Calculated properties

PBEsol predicts that the (110) surface of LiMoOsAl [F-43m] (6.4 Å film) has a surface formation energy of 2.55 J m-2.
MS-B86bl gives the (100) facet of orthorhombic BiFrNa₂ [Pmmn, #59] (8.2 Å thick film) a DOS within ~0.2 eV of EF of 0.455 states/eV per atom.